With DFT (LDA), we obtain for the (100) surface plane of stishovite (silicon dioxide) (d_slab = 6.4 Å) an electron affinity of 4.31 eV. Measurements on SiO2 (amorphous) find an electron affinity of 0.9 eV (298 K).
Calculations on orthorhombic Cd2ZnS2Se(100) surface (space group Imm2) (d_slab = 4.1 Å) with WC yield an electron affinity of 3.48 eV.
With PBE+D3, we obtain for the (100) surface of orthorhombic MgGeN2 (space group Pna21) (8.3 Å film) an electron affinity of 3.45 eV.
Calculations on monoclinic ordered Al0.75Ga0.25P(010) surface (space group Cm) (d_slab = 7.7 Å) with DFT-PBEsol yield an electron affinity of 4.00 eV.
Calculations on trigonal ordered Ga0.5Al0.5N(11-20) surface (space group P3m1) (d_slab = 6.3 Å) with HSE06@PBE yield an electron affinity of 3.34 eV.
Calculations on monoclinic ordered GaAs0.6Sb0.4(010) surface (space group Cm) (d_slab = 6.3 Å) with SCAN yield an electron affinity of 4.64 eV.
Calculations on a neutral Se vacancy (site 3 of 3) in a sheet of WSSe (27-atom cell) with HSE06@PBE (remark: doubtful) yield an electron affinity of 4.02 eV.
Calculations on the (110) surface of MgGeP2 (space group I-42d) (4.1 Å film) with DFT-PBE yield an electron affinity of 4.27 eV.
Calculations on a 2D sheet of Janus SnSSe (space group P3m1) (number of layers: 2) with PBE+D3(BJ) (remark: doubtful) yield an electron affinity of 5.54 eV.
With DFT-PBE, we obtain for trigonal ordered CdS0.5Te0.5(11-20) surface (space group P3m1) (d_slab = 8.7 Å) an electron affinity of 3.93 eV.
Calculations on orthorhombic ordered Cd0.5Hg0.5Te(100) surface (space group Pmn21) (d_slab = 6.9 Å) with TPSS yield an electron affinity of 3.68 eV.
Calculations on the (010) surface of In2GaAlAs4 (space group Cm) (6.2 Å film) with DFT-r2SCAN yield an electron affinity of 4.67 eV.
With DFT-PBE, we obtain for monoclinic lanthanum orthoborate(010) surface (d_slab = 10.3 Å) an electron affinity of 2.60 eV.
With DFT-PBEsol, we obtain for trigonal Cu2InGaO4(10-10) surface (space group P-3m1) (d_slab = 13.6 Å) an electron affinity of 4.67 eV.
Calculations on the (001) surface of KFeCl3 (space group Pnma) (7.1 Å film) with DFT-PBEsol yield an electron affinity of 3.89 eV.
With DFT-PBEsol, we obtain for the (100) surface of Sr2TiSnO6 (space group I4/m) (8.5 Å film) an electron affinity of 3.54 eV.
With DFT-PBE, we obtain for trigonal ordered Sn0.75Ge0.25(11-20) surface (space group P3m1) (film thickness: 4.5 Å, termination: H) an electron affinity of 3.16 eV.
Calculations on a neutral Se vacancy defect (site 3 of 4) in a sheet of BiSb3Se4Te2 (simulation box of 20 atoms) with DFT-PBEsol yield an electron affinity of 4.64 eV.
With PBE+rVV10L, we obtain for tetragonal Pb3SeTe2(110) surface (space group I4/mmm) (d_slab = 12.7 Å) an electron affinity of 3.61 eV.
Calculations on a 2D sheet of hexagonal bismuth telluride chloride (BiTeCl) (space group P63mc) (number of layers: 1) with PBE+D3(BJ) (remark: doubtful) yield an electron affinity of 3.95 eV.
Calculations on monoclinic In2ScAlN4(010) surface (space group Cm) (d_slab = 5.2 Å) with DFT-r2SCAN yield an electron affinity of 3.79 eV.
Calculations on the (10-10) surface of wurtzite MgTe (space group P63mc) (4.0 Å film) with HSE06@PBE yield an electron affinity of 2.65 eV.
Calculations on a 2D sheet of rhombohedral cadmium(II) chloride (CdCl2) (space group R-3m) (number of layers: 3) with HSE06+D3(BJ) yield an electron affinity of 3.82 eV.
Calculations on a 2D sheet of rhombohedral CdSiCl6 (space group R3) (number of layers: 2) with rev-vdW-DF2 (remark: doubtful) yield an electron affinity of 4.07 eV.
With DFT-r2SCAN, we obtain for monoclinic zirconium oxide(010) surface (d_slab = 7.9 Å) an electron affinity of 1.26 eV. When ZrO2 (phase not stated) is measured, the electron affinity is 2.5 eV.
With DFT-PBE, we obtain for the (11-20) surface of Sn2GeSTe2 (space group P3m1) (6.3 Å film) an electron affinity of 4.06 eV.
Calculations on rhombohedral ordered AlP0.5As0.5(11-20) surface (space group R3m) (d_slab = 11.8 Å) with RPBE yield an electron affinity of 4.31 eV.
Calculations on chalcopyrite lithium indium ditelluride(110) surface (d_slab = 9.2 Å) with DFT-HSE06 yield an electron affinity of 3.71 eV.
With HSE03, we obtain for a sheet of SnBiSbTe4 (space group R3m) (1 layer) (remark: doubtful) an electron affinity of 4.35 eV.
Calculations on a 2D sheet of monoclinic BiSb3Se2Te4 (space group Cm) (number of layers: 2) with DFT (LDA) yield an electron affinity of 4.73 eV.
With HSE06@PBE, we obtain for a 2D sheet of monoclinic SnPtS4 (space group P2/m) (number of layers: 3) an electron affinity of 4.69 eV.
Calculations on rhombohedral ordered Ga0.2Al0.8As(11-20) surface (space group R3m) (d_slab = 4.1 Å) with DFT-PBE yield an electron affinity of 3.69 eV.